OsIrSiP7 [P21] was studied in r2SCAN, where its net magnetic moment equals 0.0 μB/atom. Si9C9F [P3m1] was studied in r2SCAN+rVV10, where its net magnetic moment equals 0.0 μB/atom. Within r2SCAN+rVV10, Na2InGaTe4 [I-42m] is found to have a net magnetic moment of 0.0 μB/atom. TbCuSeS [P21/c] was studied in HSE06 (remark: 4f moments left out), where its net magnetic moment equals 0.0 μB/atom. Cu3(BO3)2 [P-1] was studied in r2SCAN+U+rVV10, where its net magnetic moment equals 0.0 μB/atom. Within r2SCAN, ZrCuHg [Pnma] is found to have a net magnetic moment of 0.0 μB/atom. Within r2SCAN, Y3Au4Zn2 [Amm2] is found to have a net magnetic moment of 0.0 μB/atom. BaZnSi3P4 [P21/m] was studied in vdW-DF-cx, where its net magnetic moment equals 0.0 μB/atom. Within r2SCAN+rVV10, LiPb4GdTh6Cl36 [P1] (remark: the magnetic order is undecided) is found to have a net magnetic moment of 0.1 μB/atom. Within r2SCAN, Sn3Si [I-42d] is found to have a net magnetic moment of 0.0 μB/atom. Within r2SCAN, Hf6IrGa2 [I4/mcm] is found to have a net magnetic moment of 0.0 μB/atom. Within r2SCAN+rVV10, PuO2(SO4) [C2/m] (remark: the magnetic order is undecided) is found to have a net magnetic moment of 0.2 μB/atom. Within r2SCAN+rVV10, Li3GeSe3 [R-3] is found to have a net magnetic moment of 0.0 μB/atom. Within r2SCAN+U, GdCuO3 [R-3c] is found to have a net magnetic moment of 0.0 μB/atom. Ba23SnMo8O48 [P1] was studied in r2SCANh, where its net magnetic moment equals 0.0 μB/atom. CaGe38TcTe8Se32 [P1] was studied in r2SCAN (remark: the magnetic order is undecided), where its net magnetic moment equals 0.1 μB/atom. Within HSE06+D3, GeAs2Te4 [R-3m] is found to have a net magnetic moment of 0.0 μB/atom. Li4Ti5O12 [C2/c] was studied in HSE06, where its net magnetic moment equals 0.0 μB/atom. Rb4W4O13 [Cmcm] was studied in r2SCAN, where its net magnetic moment equals 0.0 μB/atom. La3ThO6I [C2/m] was studied in r2SCAN, where its net magnetic moment equals 0.0 μB/atom. Within r2SCAN, Ca8Al3 [C2/m] (remark: the magnetic order is undecided) is found to have a net magnetic moment of 0.1 μB/atom. CuGa2Al5 [Cmcm] was studied in r2SCAN, where its net magnetic moment equals 0.0 μB/atom. InMo3O6 [Cm] was studied in r2SCAN, where its net magnetic moment equals 0.0 μB/atom. Zr3Pt2N2 [R-3m] was studied in r2SCAN, where its net magnetic moment equals 0.1 μB/atom. Within r2SCAN, IrP3O9 [Cc] is found to have a net magnetic moment of 0.0 μB/atom. Within r2SCAN+rVV10, Rb2CuZnAlTe4 [I222] is found to have a net magnetic moment of 0.0 μB/atom. Ba4Zr27InPb4 [P4/mmm] was studied in r2SCAN, where its net magnetic moment equals 0.0 μB/atom. Within r2SCAN+rVV10, Cs6Hg3F2 [P4/mbm] is found to have a net magnetic moment of 0.1 μB/atom. ReRuAlSi2 [P3m1] was studied in r2SCAN, where its net magnetic moment equals 0.0 μB/atom. CoAl3 [Pnma] was studied in r2SCAN, where its net magnetic moment equals 0.0 μB/atom. La8Ga15SbO36 [Cm] was studied in r2SCANh, where its net magnetic moment equals 0.0 μB/atom. Ca2Y2Mn2O9 [P321] was studied in HSE06 (remark: the magnetic order is undecided), where its net magnetic moment equals 0.1 μB/atom.